Calculated properties

With DD-r²SCAN, we obtain for a Sc_Hf-V_O pair in monoclinic hafnium(IV) oxide (3-coordinate O site, mean O–Hf bond length 2.08 Å, spin-only moments 1 μB (charge +2) and 0 μB (charge +1)) (remark: the host also self-traps holes; from an extrapolated curve; such barriers missed their lab check, and real ones can be far lower) an E_b,p (classical, CC diagram, q = +1 before capture) of 0.06 eV and a hole capture barrier from Marcus theory (initial charge state +1) of 0.08 eV.